DFT results

Q: What does r2SCAN with semicore states give for an In atom (bonded to 6 O at 2.12 to 2.61 Å) in amorphous In-Ga-Zn oxide (In:Ga:Zn = 4:1:1) (defect-free, quenched sample 3) (remark: such values missed their lab check, which had only other elements; a learned potential made the glass; the sign means little, as η is near 1)?
A: The C_Q (e²qQ/h) of ¹¹⁵In is 177 MHz.

Task: estimate the GGA-PBEsol result for the band of the Al-O stretch of OH bonded to two Al (mixed with the motion of the slab's own bonds; one mode per cell) at the reacting site before the step O-HfCl3* + H2O → O-HfCl2(OH)* + HCl (earlier: HfCl4 binds at O-H and loses Cl as HCl) on (0001)-oriented α-Al2O3 with a hydroxylated surface (15.3 bridging OH sites/nm²) (1.4 nm² per periodic cell) (remark: such values missed their lab check in r2SCAN+rVV10; less sure, as it couples to atoms that were held).
Answer: harmonic normal-mode frequency 674 1/cm

Q: What does r2SCAN+rVV10 give for a C atom (bonded to O and 2 C, and to Mo of the surface) of intact adsorbed hexafluoroacetylacetone (enol) on (110) surface of molybdenum with a 2×1 superstructure of oxygen in threefold hollows at half-monolayer coverage (areal coverage of 0.89 per square nanometer) (remark: at best metastable, as a reacted form is lower)?
A: The C–O bond length is 1.46 Å, the d_min(C–C) is 1.48 Å, the max. C-C bond distance is 1.52 Å, the r(C_ads–Mo_surf) is 2.38 Å and the height above the topmost non-hydrogen atom of the adsorbate-free surface is 1.2 Å.

Task: estimate the HSE06 ΔSCF on r2SCAN+rVV10 geometries result for a Si atom (bonded to 4 Cl, and to 2 O of the surface) of intact adsorbed SiCl4 on non-crystalline HfO2 carrying 6.7 OH per nm² of surface (areal coverage of 0.84 per square nanometer) (remark: its lab check passed, but had no case like this; one small patch, and a learned potential made the glass; at best metastable, as a reacted form is lower).
Answer: Si 2p3/2 binding energy (referenced to the vacuum level of the adsorbate-free surface, calibrated to one measured line) 107.83 eV